Computed values

PET-MAD-S 1.6 (machine-learned potential) run on orthorhombic PbGe3Si (Imm2), +3% uniaxial strain along [010] finished: elastic strain energy = 5.626 meV atom⁻¹, σ (uniaxial, tension positive) = 2.347 GPa
vdW-DF-C09 run on trigonal LaCu2InO4 (P-3m1), +3% biaxial strain in the (0001) plane finished: elastic strain energy = 13.36 meV atom⁻¹, avg. in-plane stress (+ = tension) = 4.273 GPa
HSE06 run on rhombohedral Ga2Al5P4Sb3 (R3m), +4.5% biaxial strain in the (11-20) plane, other dimensions held finished: elastic strain energy = 48.57 meV atom⁻¹, avg. in-plane stress (+ = tension) = 6.574 GPa
PBEsol+D3(BJ) run on trigonal InGaAlAs3 (P3m1), +3% uniaxial strain along [0001] finished: elastic strain energy = 7.750 meV atom⁻¹, σ (uniaxial, tension positive) = 3.525 GPa
MS2 run on Ga2AlN3 (I-4m2), -0.75% biaxial strain in the (110) plane finished: elastic strain energy = 1.235 meV atom⁻¹, avg. in-plane stress (+ = tension) = -2.045 GPa
r2SCAN run on tetragonal platinum(II) sulfide (P42/mmc), -1% uniaxial strain along [100] finished: elastic strain energy = 0.966 meV atom⁻¹, σ (uniaxial, tension positive) = -1.655 GPa
vdW-DF-cx run on wurtzite-derived Zn3MoN4, -3% biaxial strain in the (001) plane, other dimensions held finished: elastic strain energy = 25.86 meV atom⁻¹, avg. in-plane stress (+ = tension) = -12.06 GPa
r²SCAN+D4+SOC run on monoclinic Cu2ZnSiS2Te2 (C2), +1.5% biaxial strain in the (001) plane finished: elastic strain energy = 3.231 meV atom⁻¹, avg. in-plane stress (+ = tension) = 1.574 GPa
PBEsol run on Mg2GeO4 (Fd-3m), +3% uniaxial strain along [001] finished: elastic strain energy = 5.577 meV atom⁻¹, σ (uniaxial, tension positive) = 6.192 GPa
LDA run on trigonal Ba2SrAs2 (P-3m1), -0.75% biaxial strain in the (0001) plane finished: elastic strain energy = 0.903 meV atom⁻¹, avg. in-plane stress (+ = tension) = -0.538 GPa
r2SCAN run on orthorhombic CN (Pnnm), +0.5% biaxial strain in the (010) plane finished: elastic strain energy = 0.890 meV atom⁻¹, avg. in-plane stress (+ = tension) = 5.098 GPa
vdW-DF run on wurtzite cadmium oxide, +2% uniaxial strain along [1-100] finished: elastic strain energy = 1.083 meV atom⁻¹, σ (uniaxial, tension positive) = 1.084 GPa
r2SCAN run on rhombohedral Cd2HfSnO6 (R3), -3% biaxial strain in the (0001) plane finished: elastic strain energy = 25.00 meV atom⁻¹, avg. in-plane stress (+ = tension) = -10.75 GPa
r2SCAN run on orthorhombic barium trisulfide (Aea2), +2.4% uniaxial strain along [010], other dimensions held finished: elastic strain energy = 2.518 meV atom⁻¹, σ (uniaxial, tension positive) = 1.160 GPa
r2SCAN run on trigonal Al2WO6 (P-31m), -2.4% biaxial strain in the (0001) plane finished: elastic strain energy = 17.62 meV atom⁻¹, avg. in-plane stress (+ = tension) = -13.01 GPa
rVV10 run on LaPtI (P-3m1), +2.25% biaxial strain in the (0001) plane, other dimensions held finished: elastic strain energy = 8.385 meV atom⁻¹, avg. in-plane stress (+ = tension) = 1.693 GPa
PBEsol run on baddeleyite-type TaNO, +1.6% biaxial strain in the (010) plane finished: elastic strain energy = 8.456 meV atom⁻¹, avg. in-plane stress (+ = tension) = 7.910 GPa
PET-OMat-S (machine-learned potential) run on tetragonal ordered Sc0.25In0.25Al0.5N (P-4m2), +2.4% biaxial strain in the (001) plane finished: elastic strain energy = 8.447 meV atom⁻¹, avg. in-plane stress (+ = tension) = 4.258 GPa
GFN1-xTB (tight binding) run on zinc-blende BeSe (F-43m), -1.2% biaxial strain in the (111) plane finished: elastic strain energy = 3.556 meV atom⁻¹, avg. in-plane stress (+ = tension) = -2.867 GPa
WC run on stannite silver zinc tin sulfide, +0.5% biaxial strain in the (001) plane finished: elastic strain energy = 0.184 meV atom⁻¹, avg. in-plane stress (+ = tension) = 0.262 GPa
MS2 run on hexagonal zinc telluride (P63mc), +1.2% shear strain between [11-20] and [0001] finished: elastic strain energy = 3.104 meV atom⁻¹, shear stress = 0.058 GPa
PET-MAD-S 1.6+D3(BJ) (machine-learned potential) run on InAl3Sb2As2 (Cm), -0.8% biaxial strain in the (010) plane finished: elastic strain energy = 1.201 meV atom⁻¹, avg. in-plane stress (+ = tension) = -0.911 GPa
PBEsol run on Al2AsSb (R3m), +1% uniaxial strain along [0001] finished: elastic strain energy = 0.845 meV atom⁻¹, σ (uniaxial, tension positive) = 1.058 GPa
SG4 run on wurtzite beryllium oxide, +2% uniaxial strain along [1-100] finished: elastic strain energy = 3.154 meV atom⁻¹, σ (uniaxial, tension positive) = 7.647 GPa
r2SCAN run on sinoite (disilicon dinitride oxide), -1.5% uniaxial strain along [001] finished: elastic strain energy = 2.965 meV atom⁻¹, σ (uniaxial, tension positive) = -4.961 GPa
r2SCAN run on trigonal YAgSeS (P3m1), -0.5% biaxial strain in the (0001) plane finished: elastic strain energy = 0.401 meV atom⁻¹, avg. in-plane stress (+ = tension) = -0.518 GPa
r2SCAN run on trigonal AlBNP (P3m1), -0.75% biaxial strain in the (0001) plane finished: elastic strain energy = 1.996 meV atom⁻¹, avg. in-plane stress (+ = tension) = -3.570 GPa
LDA run on tetragonal HgPbSe2 (P-4m2), +1% biaxial strain in the (110) plane finished: elastic strain energy = 0.290 meV atom⁻¹, avg. in-plane stress (+ = tension) = 0.143 GPa
MS0 run on CsRbAl2S4 (C2), -3% uniaxial strain along [010] finished: elastic strain energy = 1.767 meV atom⁻¹, σ (uniaxial, tension positive) = -0.583 GPa
PET-OMat-S+D3(BJ) (machine-learned potential) run on SiP (P-3m1), -1% biaxial strain in the (0001) plane finished: elastic strain energy = 2.222 meV atom⁻¹, avg. in-plane stress (+ = tension) = -1.930 GPa
PBEsol+D4 run on cubic aluminum arsenide, +1% biaxial strain in the (111) plane finished: elastic strain energy = 2.236 meV atom⁻¹, avg. in-plane stress (+ = tension) = 1.575 GPa
LDA run on Mg2Si (Fm-3m), +1.2% uniaxial strain along [001] finished: elastic strain energy = 1.105 meV atom⁻¹, σ (uniaxial, tension positive) = 1.426 GPa